Calculated properties

Q: What does HSE06 on r2SCAN geometries give for an O atom (bonded to 2 Ga and 1 Zn at 1.82 to 2.03 Å) in low-density a-InGaZnO4 (ρ = 5.24 g/cm³) (defect-free, quenched sample 3) (remark: such values missed their lab check; a learned potential made the glass)?
A: The quadrupole coupling C_Q of ¹⁷O is 4.05 MHz.

Q: What does LAK on r2SCAN geometries give for an O atom (bonded to 1 In and 2 Ga; to 2 In and 1 Ga without the defect; 1.84 Å from the defect) at an O vacancy holding one H (charge -1; as H on metal; the missing O was bonded to 1 In, 1 Ga and 1 Zn; nearest metals In at 2.0 Å, Zn at 2.1 Å, Ga at 2.6 Å, Ga at 3.2 Å and Zn at 3.5 Å) in amorphous multicomponent oxide with In, Ga and Zn cations in a mole ratio of 1:2:1 (remark: such values missed their lab check; a learned potential made the glass; metals trap two of the electrons, and in HSE06 such forms are almost never as stable as charge +1; includes a lasting rearrangement of the glass)?
A: The quadrupole coupling C_Q of ¹⁷O is 2.85 MHz.

Q: What does r²SCAN give for an O atom (bonded to 1 In and 3 Zn at 1.96 to 2.11 Å) (the lower in coupling of 2 such) in amorphous multicomponent oxide with In, Ga and Zn cations in a mole ratio of 1:1:4 (defect-free, quenched sample 4) (remark: such values missed their lab check; a learned potential made the glass; the sign means little, as η is near 1)?
A: The quadrupole coupling C_Q of ¹⁷O is -2.27 MHz and the field-gradient asymmetry η is 0.93.

Q: What does HSE06 on r2SCAN geometries give for an O atom (bonded to 3 In and 1 Ga; 3.85 Å from the defect) at an O vacancy holding two H (charge 0; as two H on metals; the missing O was bonded to 2 In and 2 Zn; nearest metals Zn at 1.9 Å, In at 2.2 Å, Zn at 2.5 Å, In at 2.5 Å and Zn at 3.0 Å) in amorphous multicomponent oxide with In, Ga and Zn cations in a mole ratio of 3:1:1 (remark: such values missed their lab check; a learned potential made the glass)?
A: The quadrupole coupling C_Q of ¹⁷O is 3.51 MHz.

Task: estimate the r²SCAN result for an O atom (bonded to 1 In, 2 Ga and 1 Zn; 3.41 Å from the defect) at an O vacancy (charge 0; the missing O was bonded to 2 In and 1 Ga; nearest metals In at 2.0 Å, In at 2.4 Å, Ga at 2.6 Å, Zn at 3.1 Å and In at 3.8 Å) in amorphous multicomponent oxide with In, Ga and Zn cations in a mole ratio of 1:1:2 (remark: such values missed their lab check; a learned potential made the glass).
Answer: quadrupole coupling C_Q of ¹⁷O 2.49 MHz and field-gradient asymmetry η 0.48

Q: What does r²SCAN give for an O atom (bonded to 3 In and 1 Ga at 1.89 to 2.31 Å) in amorphous In-Ga-Zn oxide (In:Ga:Zn = 10:1:1) (defect-free, quenched sample 3) (remark: such values missed their lab check; a learned potential made the glass; the sign means little, as η is near 1)?
A: The quadrupole coupling C_Q of ¹⁷O is -2.19 MHz and the field-gradient asymmetry η is 0.96.

Task: estimate the LAK on r2SCAN geometries result for an O atom (bonded to 4 In at 2.06 to 2.26 Å) in amorphous In2O3 (defect-free, quenched sample 2) (remark: such values missed their lab check; a learned potential made the glass).
Answer: quadrupole coupling C_Q of ¹⁷O -3.22 MHz

Task: estimate the r2SCAN with semicore states result for an O atom (bonded to 4 Zn at 1.89 to 1.98 Å) in amorphous In-Zn oxide (In:Zn = 1:1) (defect-free, quenched sample 1) (remark: such values missed their lab check; a learned potential made the glass).
Answer: quadrupole coupling C_Q of ¹⁷O 2.06 MHz

Task: estimate the r2SCAN with semicore states result for an O atom (bonded to 4 Ga at 1.98 to 2.15 Å) in non-crystalline Ga2O3 (defect-free, quenched sample 2) (remark: such values missed their lab check; a learned potential made the glass; the sign means little, as η is near 1).
Answer: quadrupole coupling C_Q of ¹⁷O 2.65 MHz

Q: What does r²SCAN give for an O atom (bonded to 4 Zn; 3.70 Å from the defect) (the lower in coupling of 2 such) at interstitial H (charge -1; as a hydroxyl; nearest metals Zn at 2.3 Å, Zn at 2.4 Å, Ga at 2.5 Å, Zn at 2.5 Å and Zn at 2.6 Å) in amorphous gallium zinc oxide with an atomic Ga:Zn ratio of 1:5 (remark: such values missed their lab check; a learned potential made the glass; it may ionize in a larger cell; metals trap two of the electrons, and in HSE06 such forms are almost never as stable as charge +1; includes a lasting rearrangement of the glass)?
A: The quadrupole coupling C_Q of ¹⁷O is -2.39 MHz and the field-gradient asymmetry η is 0.58.

Q: What does r²SCAN give for an O atom (bonded to 1 In, 1 Ga and 1 Zn; 3.25 Å from the defect) at interstitial H (charge -1; as H on metal; nearest metals Ga at 1.6 Å, Zn at 2.0 Å, Ga at 2.6 Å, Ga at 2.9 Å and Ga at 3.0 Å) in amorphous In-Ga-Zn oxide (In:Ga:Zn = 1:3:2) (remark: such values missed their lab check; a learned potential made the glass; usually not the lowest form at this charge)?
A: The quadrupole coupling C_Q of ¹⁷O is 5.27 MHz and the field-gradient asymmetry η is 0.34.

Q: What does LAK on r2SCAN geometries give for an O atom (bonded to 2 In and 1 Zn; 3.69 Å from the defect) at interstitial H (charge -1; as a hydroxyl; nearest metals Zn at 2.7 Å, Ga at 2.7 Å, Zn at 2.7 Å, In at 2.8 Å and In at 3.0 Å) in amorphous multicomponent oxide with In, Ga and Zn cations in a mole ratio of 4:2:3 (remark: such values missed their lab check; a learned potential made the glass; metals trap two of the electrons, and in HSE06 such forms are almost never as stable as charge +1; includes a lasting rearrangement of the glass)?
A: The quadrupole coupling C_Q of ¹⁷O is 4.38 MHz.

Task: estimate the HSE06 on r2SCAN geometries result for an O atom (bonded to 4 Zn; 2.81 Å from the defect) at an O vacancy holding one H (charge -1; as H on metal; the missing O was bonded to 2 Ga and 2 Zn; nearest metals Ga at 1.8 Å, Ga at 2.2 Å, Zn at 2.4 Å, Zn at 2.6 Å and Zn at 2.9 Å) in amorphous multicomponent oxide with In, Ga and Zn cations in a mole ratio of 1:3:6 (remark: such values missed their lab check; a learned potential made the glass; metals trap two of the electrons, and in HSE06 such forms are almost never as stable as charge +1).
Answer: quadrupole coupling C_Q of ¹⁷O 2.93 MHz

Q: What does LAK on r2SCAN geometries give for an O atom (bonded to 2 In and 2 Zn; 3.23 Å from the defect) at an O vacancy (charge 0; the missing O was bonded to 4 In; nearest metals In at 1.7 Å, In at 1.8 Å, In at 2.5 Å, Zn at 2.9 Å and In at 2.9 Å) in amorphous indium zinc oxide with an atomic In:Zn ratio of 1:2 (remark: such values missed their lab check; a learned potential made the glass; includes a lasting rearrangement of the glass)?
A: The quadrupole coupling C_Q of ¹⁷O is 2.04 MHz.

Task: estimate the LAK on r2SCAN geometries result for an O atom (bonded to 2 In and 2 Zn; 2.49 Å from the defect) at an O vacancy (charge +2; the missing O was bonded to 2 In and 2 Zn; nearest metals In at 2.4 Å, Zn at 2.5 Å, Zn at 2.5 Å, In at 2.7 Å and Zn at 3.0 Å) in amorphous multicomponent oxide with In, Ga and Zn cations in a mole ratio of 5:1:3 (remark: such values missed their lab check; a learned potential made the glass).
Answer: quadrupole coupling C_Q of ¹⁷O -2.27 MHz

Q: What does r2SCAN with semicore states give for an O atom (bonded to 3 Ga at 1.83 to 2.01 Å) in amorphous multicomponent oxide with In, Ga and Zn cations in a mole ratio of 1:4:1 (defect-free, quenched sample 2) (remark: such values missed their lab check; a learned potential made the glass)?
A: The quadrupole coupling C_Q of ¹⁷O is 4.72 MHz.

Task: estimate the HSE06 on r2SCAN geometries result for an O atom (bonded to 1 In, 1 Ga and 2 Zn; 2.86 Å from the defect) at an O vacancy (charge 0; the missing O was bonded to 1 In, 1 Ga and 2 Zn; nearest metals Ga at 1.8 Å, Zn at 1.9 Å, Zn at 2.4 Å, In at 2.5 Å and In at 3.4 Å) in amorphous multicomponent oxide with In, Ga and Zn cations in a mole ratio of 3:1:2 (remark: such values missed their lab check; a learned potential made the glass).
Answer: quadrupole coupling C_Q of ¹⁷O -3.05 MHz

Task: estimate the HSE06 on r2SCAN geometries result for an O atom (bonded to 1 In and 2 Ga; 3.06 Å from the defect) at an O vacancy holding two H (charge +2; as one H on metal and a hydroxyl; the missing O was bonded to 2 In, 1 Ga and 1 Zn; nearest metals Ga at 1.9 Å, Zn at 2.4 Å, In at 2.7 Å, In at 3.0 Å and In at 3.7 Å) in amorphous multicomponent oxide with In, Ga and Zn cations in a mole ratio of 3:2:1 (remark: such values missed their lab check; a learned potential made the glass; the sign means little, as η is near 1).
Answer: quadrupole coupling C_Q of ¹⁷O 5.00 MHz

Q: What does HSE06 on r2SCAN geometries give for an O atom (bonded to 2 In and 1 Ga; to 3 In and 1 Ga without the defect; 2.29 Å from the defect) at an O vacancy (charge 0; the missing O was bonded to 1 In and 2 Ga; nearest metals Ga at 1.7 Å, Ga at 1.7 Å, In at 2.5 Å, In at 2.9 Å and Ga at 3.2 Å) in amorphous indium gallium oxide with an atomic In:Ga ratio of 1:1 (remark: such values missed their lab check; a learned potential made the glass)?
A: The quadrupole coupling C_Q of ¹⁷O is 5.13 MHz.

Q: What does r²SCAN give for an O atom (neighbours Ga at 1.96 Å (which has 4 O), Zn at 2.01 Å (4 O), In at 2.05 Å (4 O); 1.81 Å from the defect) at an O vacancy (charge +2; the missing O was bonded to 3 In and 1 Ga; nearest metals Ga at 1.6 Å, In at 2.1 Å, In at 2.5 Å, In at 2.8 Å and In at 3.3 Å) in amorphous multicomponent oxide with In, Ga and Zn cations in a mole ratio of 4:1:1 (remark: such values missed their lab check; a learned potential made the glass)?
A: The quadrupole coupling C_Q of ¹⁷O is 4.33 MHz and the field-gradient asymmetry η is 0.60.

Q: What does HSE06 on r2SCAN geometries give for an O atom (bonded to 4 In at 2.13 to 2.34 Å) in amorphous multicomponent oxide with In, Ga and Zn cations in a mole ratio of 2:2:1 (defect-free, quenched sample 7) (remark: such values missed their lab check; a learned potential made the glass)?
A: The quadrupole coupling C_Q of ¹⁷O is -2.82 MHz.

Q: What does r2SCAN with semicore states give for an O atom (bonded to 4 In at 2.15 to 2.23 Å) in amorphous In-Ga-Zn oxide (In:Ga:Zn = 5:1:6) (defect-free, quenched sample 2) (remark: such values missed their lab check; a learned potential made the glass; the sign means little, as η is near 1)?
A: The quadrupole coupling C_Q of ¹⁷O is 1.35 MHz.

Task: estimate the r²SCAN result for an O atom (bonded to 1 In and 2 Ga at 1.83 to 2.12 Å) in amorphous In-Ga oxide (In:Ga = 1:5) (defect-free, quenched sample 2) (remark: such values missed their lab check; a learned potential made the glass).
Answer: quadrupole coupling C_Q of ¹⁷O 6.35 MHz and field-gradient asymmetry η 0.65

Task: estimate the LAK on r2SCAN geometries result for an O atom (bonded to 1 In and 3 Zn; 2.91 Å from the defect) at interstitial H (charge -1; as H on metal; nearest metals Zn at 1.6 Å, Zn at 1.7 Å, Zn at 2.4 Å, Zn at 2.6 Å and Zn at 3.1 Å) in amorphous indium zinc oxide with an atomic In:Zn ratio of 1:5 (remark: such values missed their lab check; a learned potential made the glass; usually not the lowest form at this charge).
Answer: quadrupole coupling C_Q of ¹⁷O -2.72 MHz